The etch step (*GeH)(*Si)2SiH + H(g) → (*Si)2SiH2 + *GeH• (H• breaking the Si-Ge dimer bond, from the Si side) on Si0.5Ge0.5(100)-(2×1), with one H on each dimer atom (at a site with one Si that starts bonded to H at 1.49, Si at 2.35, Si at 2.36 and Ge at 2.46 Å, whose 2.46 Å bond breaks, 1.22 nm² cell) was studied in r2SCAN+rVV10 (remark: one random arrangement of the alloy), where its ZPE(product) − ZPE(separated reactants) equals 0.17 eV. Within r2SCAN+rVV10, layered hexagonal phase of AlN containing beryllium at 25% and germanium at 25% of the cation sites, constrained to stay flat (unstressed, disorder represented by a single Al24Be12Ge12N48 quasirandom cell) is found to have an average Bader charge per Al atom of 2.52 e, an average Bader charge per Be atom of 1.74 e, an average Bader charge per Ge atom of 2.12 e and an average Bader charge per N atom of -2.23 e. Within a mean-field microkinetic model on RPBE//rev-vdW-DF2 (worse than guessing on published processes), NiSi2 grown by thermal ALD on Si-terminated NiSi2(111) with the pulse sequence (EtCp)2Ni → SiH3N(CH3)2 (doses: 10 Pa for 2 s then 100 Pa for 10 s, with 5 s purges) (remark: this model missed its lab check; growth from the precursor alone may be false; the model has no sink for the precursor's carbon, so any that stays limits growth; saturation is unsure, as dense layers rebuild the surface; no growth of NiSi2; that may be false, as this functional puts deposition too far uphill) is found to have a net areal density of Ni atoms added per cycle at 100 °C of 0.00 atoms/nm², a net areal density of Si atoms added per cycle at 100 °C of 0.00 atoms/nm², a net areal density of Ni atoms added per cycle at 200 °C of 0.00 atoms/nm², a net areal density of Si atoms added per cycle at 200 °C of 0.00 atoms/nm², a net areal density of Ni atoms added per cycle at 300 °C of 0.00 atoms/nm² and a net areal density of Si atoms added per cycle at 300 °C of 0.00 atoms/nm². Within r2SCAN, vacancy-mediated migration of Ru in ScAl (Pm-3m) (Al-site substitutional–vacancy pair, vacancy also on the Al site) is found to have a Q_Bader(Ru), lowest-energy state of -2.45 e, a magnetic moment of the ruthenium atom in the minimum-energy configuration of 0 μ_B, a ΔV_rel (ground state) of -10.0 Å3, a closest Ru-Sc contact in the lowest-energy structure of 2.80 Å and a closest Ru-Al contact in the lowest-energy structure of 3.24 Å. The O atom (of those within 4 Å) whose 1s level changes most at interstitial H (charge -1) in amorphous oxide with a metal composition of In:Ga:Zn = 1:1:4 was studied in LAK ΔSCF on r2SCAN geometries (remark: not checked against measurements; a learned potential made the glass; without the cell's charged background, about 0.2 eV higher per unit of positive charge; some sites include a lasting rearrangement of the glass; most sites probably have a lower form), where its average O 1s binding energy shift of 24 sites with respect to the O average in the defect-free film equals -0.39 eV, its lowest O 1s core-level shift among 24 sites, relative to the mean O 1s binding energy of the defect-free film equals -1.23 eV, its O 1s core-level binding energy shift relative to the O average in the defect-free film (maximum over 24 sites) equals 0.86 eV, its average O 1s binding energy of the 3 sites bonded to 1 Ga and 3 Zn minus the average for O in the defect-free film equals 0.10 eV and its O 1s ⟨ΔEb⟩ over the 3 sites with bonds to 1 In, 1 Ga and 1 Zn (zero at the mean O binding energy of the film without defects) equals -0.18 eV. Solute Cr atoms in ZrSi2 (Cmcm) (rich limits from the elemental reference phases or the onset of spontaneous vacancy formation, neglecting secondary compound phases) was studied in PBEsol on r2SCAN geometries (remark: not checked against measurements), where its activation energy for interstitial diffusion at equilibrium under Zr-rich conditions, referenced to the most stable site equals 3.68 eV and its activation energy for interstitial diffusion at equilibrium under Si-rich conditions, referenced to the most stable site equals 3.68 eV. Within r2SCAN ΔSCF, a Ga atom (neighbours O at 1.88, 1.96, 1.97 and 1.98 Å; H at 1.66 Å; nearest metal Zn at 2.91 Å; 1.66 Å from the defect) at an O vacancy holding one H (charge +1; as H on metal; the missing O was bonded to 1 In, 2 Ga and 1 Zn; nearest metals Ga at 2.0 Å, Zn at 2.1 Å, In at 2.3 Å, Ga at 2.4 Å and Ga at 3.4 Å) in amorphous oxide with a metal composition of In:Ga:Zn = 2:3:1 (remark: not checked against measurements; a learned potential made the glass; includes a lasting rearrangement of the glass; without the cell's charged background, about 0.2 eV higher per unit of positive charge) is found to have a Ga 2p core-level shift (CLS) from the mean Ga binding energy in the pristine film of 0.11 eV. Ta_Ge-doped rutile-type GeO2 (P42/mnm) at 4.17% Ge-site occupancy (1.5×10^21 cm^-3) (periodic dopants in charge state q = 0, undoped lattice parameters from r2SCAN, w/o SOC) was studied in TASK on r2SCAN geometries (remark: not checked against measurements), where its net magnetic moment per dopant equals 1 μ_B, its local magnetic moment of Ta equals 0.75 μ_B and its magnetic moment on the neighbours of Ta equals -0.12 μ_B. interstitial Sb in amorphous SiBCN containing 8% H (charge +3, Fermi level at the gap centre, ⟨lowest-energy site⟩ averaged over the simulation cells) was studied in HSE06 on r2SCAN geometries (remark: not checked against measurements; the glass is a bond-switching model; the guest binds to a flaw of the glass in some cells; the glass settled further in some cells), where its solution energy with a gas-phase Sb atom as reference equals 0.46 eV. Within r2SCAN, an O atom (bonded to 2 In and 1 Ga; 3.23 Å from the defect) at an O vacancy (charge +2; the missing O was bonded to 4 In; nearest metals In at 2.2 Å, In at 2.4 Å, In at 2.6 Å, In at 2.7 Å and In at 3.5 Å) in amorphous indium-gallium oxide (2:1 In:Ga) (remark: such values missed their lab check; a learned potential made the glass) is found to have a ¹⁷O C_Q of 3.65 MHz and an EFG tensor asymmetry of 0.86. an N dangling bond (backed by three Ga) with added F near the interface of SiO2 on the polar faces of GaN (1.1 Å into the GaN from interface 2, the N face, (000-1), of GaN against SiO2) was studied in HISS (remark: one site in one model; shallow levels aren't counted; a lower structure may be missing; the passivant doesn't stay bonded at the defect; the defect moves or rebonds away from this site), where its equilibrium charge state with EF = E_VBM of GaN equals 0.00 e and its stable charge state at the CBM of GaN equals -2 e. Within DD-PBE0 on HSE06 geometries, the complex formed by Y replacing Al and a N interstitial in wurtzite AlN (charge 0, spin 1/2, about Cs symmetry, nucleus: Al with 4 N at 1.85 to 1.90 Å, 4.41 Å from the atom with the most spin, mean of 2 alike) (remark: the isotropic part lacks core polarization) is found to have an a_iso(²⁷Al) of 2.62 MHz and a ²⁷Al anisotropic hyperfine constant b (A∥ = a + 2b) of 0.49 MHz.